First-principles data

rVV10 gives BiSb3S4Te2 (Cm) (+2% uniaxial strain along [010]) an E(ε) − E(0) of 2.234 meV/atom and an applied uniaxial stress (σ > 0 for tension) of 1.250 GPa.
rSCAN gives Ca2SSe2Sn (Imm2) ((001) plane strained biaxially by +2.25%, remaining dimensions unchanged) an E(ε) − E(0) of 9.561 meV/atom and a mean in-plane stress (negative in compression) of 2.591 GPa.
PBEsol gives K2NiF4-type Ca2O4Si (I4/mmm) (+1.5% [001]/[100] shear strain) an E(ε) − E(0) of 0.781 meV/atom and a τ of 1.587 GPa.
CHGNet 0.3.0 (machine-learned potential) gives PbSnTe2 (R3m) (+2.4% [1-100] uniaxial strain, lateral dimensions fixed) an E(ε) − E(0) of -0.310 meV/atom and an applied uniaxial stress (σ > 0 for tension) of 0.244 GPa.
PBEsol gives AsAuO2 (P2_1/m) ((001) biaxial strain, ε = -0.8%) an E(ε) − E(0) of 0.383 meV/atom and a mean in-plane stress (negative in compression) of -0.550 GPa.
MS0 gives Cu2O (Pn-3m) (+3% uniaxial strain along [110], other dimensions held) an E(ε) − E(0) of 3.948 meV/atom and an applied uniaxial stress (σ > 0 for tension) of 4.709 GPa.
PBEsol gives Al4InN5 (Imm2) ((001) biaxial strain, ε = -3%) an E(ε) − E(0) of 17.17 meV/atom and a mean in-plane stress (negative in compression) of -8.351 GPa.
PBEsol gives HgZn4S5 (I-4) (+1.6% biaxial strain in the (001) plane) an E(ε) − E(0) of 2.561 meV/atom and a mean in-plane stress (negative in compression) of 1.250 GPa.
r2SCAN+D3(BJ) gives K2Li2SeTe (P4mm) (+2.4% [110] uniaxial strain) an E(ε) − E(0) of 2.067 meV/atom and an applied uniaxial stress (σ > 0 for tension) of 1.024 GPa.
r²SCAN gives CdGa4P4Se (R3m) (+1.8% [1-100]/[11-20] shear strain) an E(ε) − E(0) of 1.100 meV/atom and a τ of 0.904 GPa.
Hartree-Fock+SOC predicts that GaInTe2 (I4/mcm) (-1% [100] uniaxial strain) has an E(ε) − E(0) of 0.185 meV/atom and an applied uniaxial stress (σ > 0 for tension) of -0.150 GPa.
PBEsol predicts that orthorhombic CaGeO3 perovskite ((100) plane strained biaxially by -2.25%, remaining dimensions unchanged) has an E(ε) − E(0) of 15.62 meV/atom and a mean in-plane stress (negative in compression) of -11.30 GPa.
r²SCAN gives Ag3AuSeTe (R3) ((0001) plane strained biaxially by +1.6%, remaining dimensions unchanged) an E(ε) − E(0) of 3.210 meV/atom and a mean in-plane stress (negative in compression) of 1.296 GPa.
r2SCAN+D3(BJ) gives Na2PdH6 (Fm-3m) (+3% uniaxial strain along [001]) an E(ε) − E(0) of 1.145 meV/atom and an applied uniaxial stress (σ > 0 for tension) of 1.208 GPa.
r²SCAN predicts that CdMgSTe (R3m) ((0001) biaxial strain, ε = +1%) has an E(ε) − E(0) of 1.347 meV/atom and a mean in-plane stress (negative in compression) of 0.837 GPa.
r²SCAN predicts that Ca3CdO4 (Pmmm) ((001) biaxial strain, ε = -1.5%) has an E(ε) − E(0) of 4.844 meV/atom and a mean in-plane stress (negative in compression) of -3.883 GPa.
PET-OMAD-S (machine-learned potential) predicts that SrCuSeF (P4/nmm) (+2% uniaxial strain along [110]) has an E(ε) − E(0) of 1.310 meV/atom and an applied uniaxial stress (σ > 0 for tension) of 1.188 GPa.
r²SCAN gives wolframite-type InO4V ((001) biaxial strain, ε = -1.5%) an E(ε) − E(0) of 4.568 meV/atom and a mean in-plane stress (negative in compression) of -4.530 GPa.
SevenNet-l3i5 (machine-learned potential) predicts that CdHf5 (P4/mmm) (+2% [100] uniaxial strain, lateral dimensions fixed) has an E(ε) − E(0) of 3.269 meV/atom and an applied uniaxial stress (σ > 0 for tension) of 2.300 GPa.
r2SCAN+D4 gives MgSSeZn (P-4m2) ((001) biaxial strain, ε = +2%) an E(ε) − E(0) of 3.606 meV/atom and a mean in-plane stress (negative in compression) of 1.256 GPa.
GFN1-xTB (tight binding) predicts that Al6AsP5 (P-4m2) (-1.6% [001] uniaxial strain) has an E(ε) − E(0) of 1.087 meV/atom and an applied uniaxial stress (σ > 0 for tension) of -0.987 GPa.
PET-OMAD-S (machine-learned potential) gives BiO8Sb3 (C2) ((001) plane strained biaxially by +3%, remaining dimensions unchanged) an E(ε) − E(0) of 18.23 meV/atom and a mean in-plane stress (negative in compression) of 6.975 GPa.
GFN1-xTB (tight binding) gives Pt (+3% [001] uniaxial strain) an E(ε) − E(0) of 1.610 meV/atom and an applied uniaxial stress (σ > 0 for tension) of 1.009 GPa.
HISS predicts that In4Ga2As3Sb3 (P3m1) (+1% uniaxial strain along [1-100], other dimensions held) has an E(ε) − E(0) of 0.590 meV/atom and an applied uniaxial stress (σ > 0 for tension) of 0.847 GPa.